Simulation summary

When a neutral Al vacancy in La3CuAl3Si2 (P31m) (27-atom cell, from the pure elements) is calculated with r²SCAN, the formation energy is 1.19 eV.
We ran GGA-PBEsol on neutral calcium on the magnesium site (Ca(Mg)) in CaMg3Bi3 (R-3) (28-atom host supercell, chemical potentials taken from the elemental phases) and found that its formation energy is -0.45 eV.
We ran rVV10 on neutral oxygen at an interstitial site (O(i)) in Li2WF6 (P-31m) (27-atom host supercell, chemical potentials taken from the elemental phases) (remark: doubtful: it includes the strain energy of another functional's geometry) and found that its formation energy is -3.22 eV.
When neutral zinc on the palladium site (Zn(Pd)) in Pd2AuZn3 (P4/mmm) (24-atom host supercell, chemical potentials taken from the elemental phases) is calculated with r2SCAN+SOC (remark: doubtful: it includes the strain energy of another functional's geometry), the formation energy is 1.19 eV.
When a neutral Si vacancy (site 4 of 5) in Pt2Ni6Ge3Si5 (Pm) (32-atom cell, from the pure elements) is calculated with GGA-PBEsol, the formation energy is 2.27 eV.
When neutral sulfur on the tungsten site (S(W)) (site 1 of 2) in TaW2MoS8 (P1) (24-atom host supercell, chemical potentials taken from the elemental phases) is calculated with r2SCAN+D3(BJ), the formation energy is 4.84 eV.
When a neutral yttrium vacancy (V(Y)) in Y2NiAl8 (P4/mmm) (33-atom host supercell, chemical potentials taken from the elemental phases) is calculated with LDA (remark: doubtful: it includes the strain energy of another functional's geometry), the formation energy is 3.01 eV.
We ran HSE on neutral aluminum on the silver site (Al(Ag)) in CaYAgAl (F-43m) (32-atom host supercell, chemical potentials taken from the elemental phases) (remark: doubtful: it includes the strain energy of another functional's geometry) and found that its formation energy is -0.17 eV.
When a neutral aluminum vacancy (V(Al)) (site 2 of 5) in ordered Sc0.25In0.125Al0.625N (Pm) (32-atom host supercell, chemical potentials taken from the elemental phases) is calculated with r2SCAN+D3(BJ)-ATM (remark: doubtful: it includes the strain energy of another functional's geometry), the formation energy is 9.18 eV.
We ran SCAN+rVV10 on neutral lithium at an interstitial site (Li(i)) in Pb3SnSe4 (I4/mmm) (32-atom host supercell, chemical potentials taken from the elemental phases) (remark: doubtful: it includes the strain energy of another functional's geometry) and found that its formation energy is -0.73 eV.
When a neutral sulfur vacancy (V(S)) (site 3 of 3) in La3CdAlS7 (P63) (24-atom host supercell, chemical potentials taken from the elemental phases) is calculated with GGA-PBEsol, the formation energy is 3.49 eV.
When a neutral native selenium interstitial (Se(i)) in MnCr2Se4 (P-1) (28-atom host supercell, chemical potentials taken from the elemental phases) is calculated with r²SCAN (remark: doubtful: it includes the strain energy of another functional's geometry), the formation energy is 4.43 eV.